Simulation summary

tetragonal ScIn2Al (space group P4/mmm)
functional: DFT-PBEsol
intrinsic resistivity at 300 K: 12.0 μΩ cm

rhombohedral Fe7Co (space group R-3m)
functional: SevenNet-l3i5 (machine-learned potential)
volume: 11.5 A^3/atom

trigonal MoAlGe (space group P3212), constrained to the MoSiGe lattice
functional: DFT (r2SCAN)
DOS near EF (about ±0.2 eV): 0.555 states/eV per atom

trigonal Cd4SSeTe2 (space group P3m1)
functional: Stillinger-Weber (force field)
lowest zone-center optical phonon frequency (negative if imaginary): 41.74 cm-1

Mo6AlGe (space group Pm-3)
functional: hybrid DFT (HSE06)
calculated band gap: 0.00 eV

tetragonal Ta2Nb4Mo3W3 (space group I4/mmm)
functional: DFT-PBEsol
volume: 16.4 A^3/atom

orthorhombic potassium aurate(III) (space group Cmcm), +1.5% biaxial strain parallel to (001)
functional: HSE06+BSE
ground-state direct-exciton binding energy: 2.304 eV

MgCdSeTe (space group R3m), at 2 GPa
functional: hybrid DFT (HSE06)
calculated band gap: 1.88 eV

orthorhombic Lu3C (space group Immm)
functional: HISS
DOS near EF (about ±0.2 eV): 0.895 states/eV per atom
avg. Fermi velocity vF: 2.180 10⁵ m/s
G_Hill: 46.73 GPa
Hill Young's modulus EH: 113.1 GPa
νH: 0.210
longitudinal wave velocity of the polycrystalline aggregate: 3.661 km s⁻¹

tetragonal TaSiP (space group P4/nmm), constrained to the TaSiAs lattice
functional: DFT (r2SCAN)
calculated band gap: 0.00 eV

orthorhombic CsK2Bi (space group Immm)
functional: hybrid DFT (HSE06)
remark: doubtful: the cells may differ in a second way, such as a distortion that only some of them made, so their differences needn't come from the stated change
ω_max(Γ) of the simulation cell: 120.7 cm-1

monoclinic FrBrCl (space group C2/m), P = 4 GPa
functional: DFT-PBEsol
remark: without LO-TO splitting
highest phonon wavenumber at q = 0 (without LO–TO splitting): 269 cm-1